Compound, Space group, System, Method, Remark, Result
NiSi, Pnma, "P migration by the interstitial mechanism, at rest P takes a site of Ni and pushes that atom out, in the slowest direction, along [001]", PBEsol + harmonic transition-state theory on rescaled r2SCAN geometries and vibrations, "not checked against measurements; one saddle of the network is mostly a move of host atoms, with an assumed prefactor; most of the impurity would be trapped at vacancies, so a measured diffusivity would be lower; reaching this path from the most stable site may cost more", log10 of the diffusivity in m²/s (100 °C) -30.1; log10 of the diffusivity in m²/s (400 °C) -19.5; log10 of the diffusivity in m²/s (800 °C) -14.6; activation energy of diffusion (Arrhenius slope at 400 °C) 1.76 eV; log10 of the diffusion prefactor D0 in m²/s (400 °C) -6.3
rutile TiO2 with 1 Sc for Ti and 1 V for Ti in 8 formula units, -, "lowest arrangement found, stress-free, space group P1, the ideal rutile cell's axes a ≤ b", DFT (LDA), not checked against measurements; undoped rutile TiO2 comes out much too soft; includes local shifts around the defects, mean polar displacement of Ti along a 0.008 Å; mean polar displacement of Ti along b 0.031 Å; mean polar displacement of Ti along c 0.012 Å
quartz (SiO2), P3221, "N substituting for O next to N substituting for O, charge +1, spin 1/2, about C1 symmetry, nucleus: O with 2 Si at 1.59 to 1.64 Å, 3.59 Å from the atom with the most spin", DFT-HSE06, -, principal ¹⁷O hyperfine value (smallest in size) -11.4 MHz; principal ¹⁷O hyperfine value (middle in size) -11.6 MHz; principal ¹⁷O hyperfine value (largest in size) -17.6 MHz; core-polarization part of the isotropic ¹⁷O hyperfine coupling 1.20 MHz
Au self-diffusion along the Σ11 (113)[1-10] symmetric tilt grain boundary in fcc Au, -, -, DFT-r2SCAN, this method missed its lab check, migration barrier of the Au vacancy (along [1-10]) 0.16 eV; migration barrier of the Au vacancy (along [33-2]) 0.45 eV
aqueous cleavage of the Ge-H bond of GeH(GeH3)2-H (a cluster model of germanium) by water (helped by H3PO4), -, "3 further explicit waters, etchant at 1 mol/L, direct path with no adduct", ωB97M-V/SMD//B3LYP-D4, this method missed its lab check; the change with temperature is unreliable; ωB97M-V's barriers for Ge and SiGe are far above those from measured etch rates, "Gibbs energy barrier at 80 °C (largest rise from the reactants or any minimum reached first) 168.7 kJ/mol; log10 of the Eyring rate per bond in s⁻¹ (80 °C, 1 mol/L of etchant) -12.1; Gibbs energy barrier at 160 °C (largest rise from the reactants or any minimum reached first) 184.7 kJ/mol; log10 of the Eyring rate per bond in s⁻¹ (160 °C, 1 mol/L of etchant) -9.3"
MoOBr2 adsorbed on the Mo(321) surface, -, -, optB88-vdW//rev-vdW-DF2, "the same calculation in rev-vdW-DF2 missed its lab check on binding energies; a pose with a barely broken bond is lower; some starts fell apart, so it may be short-lived", harmonic free energy of adsorption at 10 Pa (200 °C) -4.84 eV; harmonic free energy of adsorption at 10 Pa (300 °C) -4.54 eV; harmonic free energy of adsorption at 10 Pa (400 °C) -4.24 eV
bare α-Al2O3(0001), -, "ordered monolayer of the phosphonic acid C2H7O3P (R-PO(OH)2 → RPO3H* + H*, R = ethyl, H* on a surface anion)", rev-vdW-DF2, "this kind of calculation missed its lab check; at one density or more, protons moved, so the layer isn't quite the equation's product; at one density or more, includes a rearrangement of the surface", "packing density with the lowest energy per molecule (out of 2.56, 3.41 and 5.11) 2.56 molecules/nm²"
gas-phase reaction [Sc(NCO)3]2 → 2 Sc(NCO)3, -, -, a collision-limit estimate on PBE0-D3(BJ), not checked against measurements, log10 of an upper bound on the high-pressure rate constant in s⁻¹ (200 °C) -4.5; log10 of an upper bound on the high-pressure rate constant in s⁻¹ (300 °C) -0.3; log10 of an upper bound on the high-pressure rate constant in s⁻¹ (400 °C) 2.6
bixbyite In2O3, Ia-3, "vacancy of In, charge +1, spin 1, on the In site with 6 O at a mean 2.19 Å, about C1 symmetry, nucleus: In with 6 O at 2.13 to 2.20 Å, 2.17 Å from the atom with the most spin", r2SCAN on HSE06 geometries, "a lower, rearranged state exists; the state is in doubt; the isotropic part lacks core polarization", isotropic ¹¹⁵In hyperfine coupling a -68.2 MHz; axial ¹¹⁵In hyperfine coupling b (A∥ = a + 2b) 0.51 MHz
first transition state in the aqueous cleavage of the B-N bond of B(OH)2-NHBH2 (a cluster model of boron nitride) by F⁻, -, "3 further explicit waters, etchant at 1 mol/L, associative path; at this point: B-F forms", B3LYP-D4/C-PCM, -, B-N distance (bond to the leaving group) 1.485 Å; magnitude of the imaginary frequency 231 cm-1; B-F distance (forming bond) 2.010 Å; angle between the forming bond and the bond to the leaving group 97 degrees
gaseous AlCl(NCO), -, name: chloro(isocyanato)aluminium, r2SCAN-D4//ωB97X-D3(BJ), not checked against measurements, vertical ionization energy 8.80 eV; adiabatic ionization energy 7.85 eV; vertical electron affinity 1.59 eV; adiabatic electron affinity 2.10 eV; anion vertical detachment energy 2.64 eV
L10 PdCd, -, -, RPBE, not checked against measurements, Fermi surface area summed over both spins 24.8 Å⁻²; mean Fermi velocity 11.4 ×10⁵ m/s; density of states at the Fermi level 0.260 states/(eV atom)